Simulation summary

Formula	Symmetry	Case	Functional	Remark	Result
L11 PtCu	R-3m	Mg_Cu defect, 1-in-16 replacement	r2SCAN	-	electronic density of states near the Fermi level (within about 0.4 eV) 0.459 states/eV per atom
monoclinic KCl2	C2/m	-	HSE06	-	heat of formation -1.38 eV per atom
monoclinic SnTeS4	C2/m	-	rVV10	-	mean atomic volume 24.6 Å^3/atom
triclinic Cd4Zn2STe5	P1	Mg_Zn defect (site 1 of 2), 1-in-6 replacement	r2SCAN+SOC	doubtful: it includes the strain energy of another functional's geometry	energy of substitution -1.01 eV
orthorhombic WSnS3Te(110) slab	Imm2	10.5 Å thick layer	MVS	-	electronic density of states near the Fermi level (within about 0.2 eV) 0.179 states/eV per atom
rhombohedral V2NbTa2C5	R3m	neutral Nb_Ta defect (site 2 of 2), periodic cell with 40 atoms	HSE06	-	electronic density of states near the Fermi level (within about 0.4 eV) 0.346 states/eV per atom
NbRh2Al3	P4/mmm	-	HSE06	-	electronic density of states near the Fermi level (within about 0.4 eV) 0.278 states/eV per atom
rhombohedral SrAu2Cu(10-10) slab	R-3m	3.8 Å thick layer	r2SCAN+SOC	-	E_vac − EF 4.51 eV